DFT results

Q: What does r2SCAN give for Ca19Ag8N7(100) in #225 (top layer Ag4N, then 5 Ca)?
A: The isotropic part of the surface stress tensor (positive for tension) is 0.4 N/m.

Q: What does r2SCAN give for Sr2PtIrO6(31-1) in #12 (top layer O, then O, O and Sr)?
A: The isotropic part of the surface stress tensor (positive for tension) is 0.8 N/m.

Q: What does r2SCAN give for YbPd2Si2(101) in #139 (top layer a half layer of Yb, then Pd)?
A: The isotropic part of the surface stress tensor (positive for tension) is 0.6 N/m.

Q: What does r2SCAN give for the (001) surface of TeOF2 in P21 (ending in F over Te)?
A: The isotropic part of the surface stress tensor (positive for tension) is 0.0 N/m.

Q: What does r2SCAN+U give for Y2CoRuO6(010) in #14 (top layer 2 O, then Y)?
A: The isotropic part of the surface stress tensor (positive for tension) is 0.5 N/m.

Task: estimate the r2SCAN result for the (21-31) surface of La6TaO12 in R-3 (ending in O over O and 2 O).
Answer: isotropic part of the surface stress tensor (positive for tension) 1.0 N/m

Q: What does r2SCAN give for TiPt5Ga(001) in #123 (top layer a half layer of Ga, then 2 Pt)?
A: The isotropic part of the surface stress tensor (positive for tension) is 1.0 N/m.

Q: What does r2SCAN give for Sr2Bi2O2Se3(20-1) in #12 (top layer Se, then Bi)?
A: The isotropic part of the surface stress tensor (positive for tension) is -0.1 N/m.

Task: estimate the r2SCAN+rVV10 result for α-lanthanum sulfide(201) (top layer La (out of LaS), then a half layer of S, S (out of LaS), S, La (out of LaS), S, a half layer of S, S (out of LaS) and 4 La).
Answer: isotropic part of the surface stress tensor (positive for tension) 0.5 N/m

Task: estimate the r2SCAN result for the (001) surface of KPO2F2 in Pnma (ending in 2 F over K).
Answer: isotropic part of the surface stress tensor (positive for tension) 0.2 N/m

Task: estimate the r2SCAN result for alpha-Co3Sn2(001) (top layer Sn, then 3 Co).
Answer: isotropic part of the surface stress tensor (positive for tension) 0.9 N/m

Task: estimate the r2SCAN+rVV10 result for the (112) surface of LaCuTeSe in P21/c (ending in Te (out of La2CuTeSe) over La2CuSe (out of La2CuTeSe) and Se).
Answer: isotropic part of the surface stress tensor (positive for tension) 0.4 N/m

Q: What does r2SCAN give for the (0001) surface of YAlSi2 in P-3m1 (ending in Al over Si)?
A: The isotropic part of the surface stress tensor (positive for tension) is 0.7 N/m.

Q: What does r2SCAN give for Sc2MgPd4Al(101) in #123 (top layer a half layer of MgAl, then 2 Pd)?
A: The isotropic part of the surface stress tensor (positive for tension) is 0.5 N/m.

Task: estimate the r2SCAN result for Heusler YPd2Sb(111) (top layer a half layer of Sb, then Pd).
Answer: isotropic part of the surface stress tensor (positive for tension) 0.6 N/m

Task: estimate the r2SCAN result for La5Sn3C(10-10) in #193 (top layer Sn, then La).
Answer: isotropic part of the surface stress tensor (positive for tension) 0.1 N/m

Task: estimate the r2SCAN result for Sc6Zn5Sn(100) in #65 (top layer Sc6Zn5Sn, then Sc6Zn5Sn).
Answer: isotropic part of the surface stress tensor (positive for tension) 1.4 N/m

Q: What does r2SCAN give for Fe2AlGe(001) in #123 (top layer a half layer of AlGe, then 2 Fe)?
A: The isotropic part of the surface stress tensor (positive for tension) is 1.8 N/m.

Task: estimate the r2SCAN result for antiperovskite Ca3PbO(111) in #221 (top layer a half layer of O, then Ca3Pb).
Answer: isotropic part of the surface stress tensor (positive for tension) -0.5 N/m

Task: estimate the r2SCAN result for the (10-10) surface of La9In3C2 in P-3m1 (ending in half a plane of LaIn over 2 La).
Answer: isotropic part of the surface stress tensor (positive for tension) 0.6 N/m

Q: What does r2SCAN+rVV10 give for Ca10Bi4O3(101) in #139 (top layer a half layer of CaO, then Ca, CaO and Ca)?
A: The isotropic part of the surface stress tensor (positive for tension) is 1.4 N/m.

Q: What does r2SCAN give for Zr6C2O3N(131) in #12 (top layer Zr6C2O3N, then Zr6C2O3N)?
A: The isotropic part of the surface stress tensor (positive for tension) is 3.5 N/m.

Q: What does r2SCAN give for the (101) surface of Eu2In in Pnma (ending in Eu over In and 2 Eu)?
A: The isotropic part of the surface stress tensor (positive for tension) is 0.2 N/m.

Q: What does r2SCAN give for YFeSi2(001) in #11 (top layer Si, then Y)?
A: The isotropic part of the surface stress tensor (positive for tension) is 0.3 N/m.

Q: What does r2SCAN give for CaIr2B2(001) in #70 (top layer Ir, then CaB2)?
A: The isotropic part of the surface stress tensor (positive for tension) is 1.1 N/m.

Q: What does r2SCAN give for the (10-2) surface of K2Na2IrO4 in P21/c (ending in K over Na)?
A: The isotropic part of the surface stress tensor (positive for tension) is 0.5 N/m.

Task: estimate the r2SCAN+U result for CaFeGe2O6(010) in #15 (top layer 2 O, then Ca).
Answer: isotropic part of the surface stress tensor (positive for tension) 1.3 N/m

Q: What does r2SCAN give for Pd6Te(0001) in #166 (top layer a half layer of Te, then Pd)?
A: The isotropic part of the surface stress tensor (positive for tension) is 2.0 N/m.

Task: estimate the r2SCAN result for Mn3GeC(110) in #221 (top layer a half layer of Mn, then MnGeC).
Answer: isotropic part of the surface stress tensor (positive for tension) 1.2 N/m

Task: estimate the r2SCAN result for SrIrPtSn2(101) in #129 (top layer a half layer of Sr, then PtSn).
Answer: isotropic part of the surface stress tensor (positive for tension) 1.7 N/m

Q: What does r2SCAN give for barium manganese arsenide(101) in #139 (top layer As, then Mn)?
A: The isotropic part of the surface stress tensor (positive for tension) is -0.2 N/m.

Task: estimate the r2SCAN result for YMgGa(10-10) in #189 (top layer Y, then Ga).
Answer: isotropic part of the surface stress tensor (positive for tension) 0.8 N/m